We ran r2SCAN+rVV10 on CuRhO<sub>2</sub>(01-12) deposited on BaZrN<sub>2</sub>(001) and found that its work of separation per unit area is 1.24 J m-2, its minimum interfacial distance is 2.26 Å and its dipole potential step across the interface is 2.51 eV.
When F-43m TaRuSb(110) on Pnnm PtO2(010) is calculated with r2SCAN+rVV10, the work of separation per unit area is 3.79 J m-2, the minimum interfacial distance is 1.93 Å and the dipole potential step across the interface is -2.68 eV.
When YH<sub>2</sub>(111) deposited on Sb(0001) is calculated with r2SCAN+rVV10, the work of separation per unit area is 0.80 J m-2, the minimum interfacial distance is 3.04 Å and the Φ(YH<sub>2</sub>) − Φ(Sb) is -1.43 eV.
We ran r²SCAN on a-Si<sub>0.8</sub>Ge<sub>0.2</sub>O<sub>2</sub> on top of GaN (remark: a learned potential made the glass) and found that its dielectric layer mass density is 2.526 g/cm^3 and its optical dielectric constant of the insulator is 2.203.